First-principles data

compound, symmetry, system, theory, remark, result
amorphous Ga2O3, -, "Ga atom (bonded to 5 O; 2.85 Å from the defect) at interstitial H (charge -1; as H on metal; nearest metals Ga at 1.6 Å, Ga at 2.8 Å, Ga at 2.9 Å, Ga at 3.0 Å and Ga at 3.2 Å)", HSE06 on r2SCAN geometries, such values missed their lab check; a learned potential made the glass; usually not the lowest form at this charge, NQCC C_Q for Ga-71 15.1 MHz
4H-SiC, -, "phosphorus-chlorine pair (P_{Si}–Cl_{C}), 4H polytype, charge +1, spin 1/2, on the hexagonal site of C and the hexagonal site of Si, about Cs symmetry, nucleus: C with 4 Si at 1.83 to 1.90 Å, 1.83 Å from the atom with the most spin", HSE06 hybrid DFT, -, ¹³C hyperfine A-tensor eigenvalue closest to zero 25.7 MHz; middle principal component of the carbon-13 HFC tensor (ordered by magnitude) 25.9 MHz; largest-magnitude principal value of the ¹³C hyperfine tensor 30.3 MHz; core-polarization contribution to the ¹³C isotropic hyperfine coupling constant 0.38 MHz
GaAs, -, "hydrogen-vacancy pair (Hᵢ–V_{As}), net spin 1 μB at charge +1 and 0 μB at charge 0", HISS, one charge is never the lowest (negative U); such values missed their lab check, vertical emission energy for radiative capture of an electron by the defect in charge state +1 0.33 eV; vertical absorption energy for exciting a valence band electron to the defect at charge +1 1.39 eV
oxygen interstitial near the heterointerface of an amorphous Al₂O₃ film on amorphous In₃GaZn₂O₈, -, "6.2 Å into the amorphous In3GaZn2O8 from interface 2, bonded to 1 In + 2 O at charge +2, bonded to 2 In + 1 Zn at charge -2", HISS, one site in one model; not converged with the cell's size; the same calculation in HSE06 missed its lab check, (+2/0) charge transition level above the a-In₃GaZn₂O₈ VBM 1.52 eV
"TS1 for hydrolysis of the Si-N bond by water in the silicon nitride cluster Si(NH₂)₃-NH₂, aqueous", -, "1 further explicit water, in pure water, associative path; at this point: Si-O forms and 2 H transfers", B3LYP-D4/C-PCM, -, length of the Si–N bond to the leaving group 1.877 Å; unsigned wavenumber of the imaginary mode 291 cm-1; length of the partially formed Si-O bond 2.269 Å; ∠(incoming group···central atom–leaving group) 77 degrees
bare Ir(111) surface, -, "ordered monolayer of the alkyne C8H6 (R-C≡CH → RCC* + ½ H2, R = phenyl), 5.24 molecules per nm², 2 per cell", BEEF-vdW on rev-vdW-DF2 geometries, not checked against measurements; a thicker slab probably binds a little more strongly, energy change per molecule on reaction of the gas with the uncoated surface (negative if energy is released) -1.12 eV
a bilayer of GaSe-type Ga2SSe (S-Ga-Ga-Se from the bottom) on GaS in AbbA CaaC stacking, -, "sites lettered from the bottom, anions in capitals, strained to a common lattice", HSE06-D3(BJ) on r2SCAN+rVV10 geometries, "not checked against measurements; sensitive to the layer spacing, which this method didn't relax", energy referenced to the AbbA BccB configuration 0.25 meV per unit cell
GaN, -, "hydrogen-oxygen pair (Hᵢ–O_{N}), net spin 0 μB at charge +2 and 1 μB at charge +1, in a metastable form at charge +2", DD-r2SCAN, "one charge is never the lowest (negative U); the pair isn't bound at some charges; such barriers missed their lab check, and real ones can be far lower", "hole capture barrier Eb (classical, CCD, initial charge state q = +1) 1.40 eV"
the reactant complex of the gas-phase abstraction Al(CH3CH(CH3)O)(CH3)2 + Cl → Al(CH3CH(CH2)O)(CH3)2 + HCl, -, doublet, PW6B95-D3(BJ)//ωB97X-D3(BJ), not checked against measurements, relative enthalpy at 298 K (vs. separated reactants) -196.8 kJ mol⁻¹
Al₂O₃ on the As-terminated In₀.₅Ga₀.₅As(001) surface, -, "As atom (bonded to 1 Ga at 2.42 Å, 1 Al at 2.57 Å and 1 In at 2.69 Å; 4.2 Å from the defect's centre; 0.6 Å into the In0.5Ga0.5As from the interface) at an As dangling bond (backed by one As, one Ga and one In) with O in place of the As (charge -2; 1.6 Å into the In0.5Ga0.5As from the interface) in a stack", HSE06 hybrid DFT, one small model of the interface; the alloy is an ordered stand-in; includes a wider rearrangement of the stack, net charge on As from ground-state IAO population analysis -0.36 e
HF(aq) with H₃O⁺(aq) cleaving the Si-Si bond of Si(OH)F-Si on an edge of a ten-atom silicon cluster capped with H modelling a (100) surface, -, "3 further explicit waters, etchant at 1 mol/L, its parts already together, associative path", LC-ωPBE-D3(BJ)/SMD//B3LYP-D4, "this method missed its lab check; in ωB97M-V/SMD it lies below a neighboring minimum, so is no barrier from that side", "ΔG(TS3, 2 H transfers) vs. separated reactants at 25 °C 90.8 kJ mol⁻¹"
CH₂CHCH₂ on Al/Ir-terminated IrAl(110) with 3.9 preadsorbed Al atoms/nm², -, 1.02 nm² cell, rev-vdW-DF2, -, nearest surface Al distance from adsorbate C 2.11 Å; C–H bond length in the adsorbate 1.10 Å; r(C–C) within the adsorbate 1.42 Å
"amorphous mixed oxide of indium, gallium and zinc in the atomic proportions 3:1:1", -, "O atom (bonded to 2 In and 2 Zn; 3.26 Å from the defect) at an O vacancy holding one H (charge +1; as H on metal; the missing O was bonded to 2 In, 1 Ga and 1 Zn; nearest metals Ga at 1.8 Å, Zn at 2.3 Å, In at 2.6 Å, In at 2.9 Å and In at 3.1 Å)", HSE06 on r2SCAN geometries, such values missed their lab check; a learned potential made the glass, ¹⁷O quadrupole coupling constant (C_Q) 2.41 MHz
Ni at the Σ9 symmetric tilt GB in bcc W with boundary plane (114) and tilt axis [11̄0], -, "substituting for W, 1.17 solute atoms per nm²", PBEsol + Landauer transport, the same calculation in r2SCAN missed its lab check on pure metals' clean boundaries; the functionals differ widely on the added resistance; may not be converged, "solute-induced increase in specific grain boundary resistance 0.040 fΩ m²; resistance-area product 1.27 fΩ m²; 1 − T̄ (T̄ = mean electron transmission probability) 54.7 %; area-normalised Landauer conductance, G/A 0.4321 ×10¹⁵ S/m²"
Ag substituting for Rh at the Σ3 (112)[1-10] symmetric tilt grain boundary in CsCl-type RhAl, -, one solute atom per 0.87 nm², DFT (PBEsol), not checked against measurements, "lowest segregation energy, referenced to a substitutional site in bulk RhAl (negative values favour segregation) -0.93 eV"
gas-phase ligand exchange Ni(acac)2 + AlI3 → Ni(acac)I + Al(acac)I2, -, acac: acetylacetonate, ωB97X-D3(BJ), -, "Al–I bond length (reacting bond, second reactant) 2.43 Å; MBO of the reacting Al–I bond in reactant 2 1.29; q(Al) (Hirshfeld, second reactant) 0.35 e"
In-Ga-O in the amorphous phase (In:Ga at. ratio 1:2), -, "In atom (bonded to 5 O; to 6 O without the defect; 2.47 Å from the defect) at an O vacancy (charge +2; the missing O was bonded to 1 In and 2 Ga; nearest metals Ga at 2.0 Å, Ga at 2.3 Å, In at 2.5 Å, Ga at 2.9 Å and Ga at 3.1 Å)", r2SCAN meta-GGA, "not checked against measurements; a learned potential made the glass; without the cell's charged background, about 0.2 eV higher per unit of positive charge; with the core hole its sign may differ", "ΔEB(In 1s, initial state) with respect to the pristine-film In average 0.19 eV; In 1s binding energy shift in the initial-state approximation, relative to the same atom without the defect 0.10 eV"
m-HfO₂, -, "silicon-silicon pair (Si_{Hf}–Si_{Hf}), charge +1, spin 1/2, about C1 symmetry, nucleus: O with 3 Hf at 2.02 to 2.17 Å, 4.8 Å from the atom with the most spin", HSE06 hybrid DFT, -, ¹⁷O hyperfine coupling (Axx + Ayy + Azz)/3 -4.11 MHz; ¹⁷O anisotropic HFCC A_aniso (A∥ = A_iso + 2A_aniso) -3.54 MHz; atomic spin population (Voronoi partitioning) 0.020 electrons; s-projected spin magnetization within the atom's PAW sphere 0.001 electrons; PAW-sphere p spin population of the atom 0.017 electrons
H interstitial in amorphous In-W-O (In:W = 5:1), -, "charge +1, as a hydroxyl whose O is bonded to In at 2.22 Å, In at 2.27 Å, In at 2.30 Å, with the next O 1.97 Å from H", r2SCAN meta-GGA, a learned potential made the glass; this method's wavenumbers just missed their lab check, harmonic O-H stretching frequency 3525 cm-1; d(O–H) 0.978 Å; QB(H) 0.62 e
bare (0001) surface of β-Si₃N₄ in a reconstructed form, -, "recoil ejection of Si from the surface, kick along the outward normal to the Si atom, which has 4 Si-N bonds to the surface and lies 0.61 Å below the highest atom, 1.50 nm² cell at 0 K, one trajectory after a recoil of 19.68 eV", r2SCAN molecular dynamics, -, strongest attractive force pulling the silicon atom back towards the surface 7.71 eV/Å; upward displacement of the Si atom at maximum force 0.63 Å; polar ejection angle θ as the Si clears the surface 53 degrees; parallel kinetic energy E∥ of Si on clearing the surface 1.41 eV; slab kinetic energy as the Si atom clears the surface 1.62 eV; greatest atomic displacement in the substrate at the instant the recoiling Si escapes 1.65 Å
Ga-Zn-O in the amorphous phase (Ga:Zn at. ratio 2:1), -, "Ga atom (bonded to 4 O; 2.06 Å from the defect) at an O vacancy (charge +2; the missing O was bonded to 3 Ga; nearest metals Ga at 1.9 Å, Ga at 1.9 Å, Ga at 2.1 Å, Ga at 3.2 Å and Zn at 3.5 Å)", HSE06 on r2SCAN geometries, "such values missed their lab check; a learned potential made the glass; includes a lasting rearrangement of the glass; the sign means little, as η is near 1", NQCC C_Q for Ga-71 -19.4 MHz
H-terminated Si(111) (one H per surface Si atom), -, "etch step (*Si)3Si(CH3) + HF(g) → (*Si)2SiF(CH3) + *SiH (HF breaking the Si-Si back bond), 1.15 nm² cell", transition-state theory on HSE06-D3(BJ)//r2SCAN+rVV10, r2SCAN+rVV10 missed its lab check on barriers; a lower path may exist, log10 of the reaction rate per free site in s⁻¹ from the gas phase at 1 Torr and 25 °C -30.8; log10 of the reaction rate per free site in s⁻¹ from the gas phase at 1 Torr and 250 °C -16.3; log10 of the reaction rate per free site in s⁻¹ from the gas phase at 1 Torr and 600 °C -8.5; log10 of the rate constant in s⁻¹ for passage from the adsorbed state through the TS at 25 °C -24.6
zinc-blende ZnSe, F-43m, "Sb on Se's site, charge -1, no free-carrier scattering, 1e20 defects/cm³", r2SCAN + T-matrix and Boltzmann transport, this method missed its lab check on dopants that give free carriers; the defect's scattering is probably a little low; the change in the bonds probably reaches beyond the atoms calculated, lattice thermal conductivity reduction at 300 K 14 %; additional thermal resistivity at 300 K 9.3 m K/kW
AlN, -, "nitrogen antisite on the aluminum site (N_{Al}), charge +3, Cs symmetry, local vibrational mode: the highest of 2, mainly a stretch of N-N", RPBE at r2SCAN's lattice, -, vibrational frequency in the harmonic approximation 1051 cm-1